Simulation summary

Formula	Space group	System	Method	Band gap of the HSE06 run from which G0W0 starts [eV]
MnFeO$_3$	P$\bar{1}$, no. 2	start: HSE06	DFT (HSE06)	1.97
CsVO$_2$	I$\bar{4}$2d, no. 122	start: HSE06	DFT (HSE06)	2.69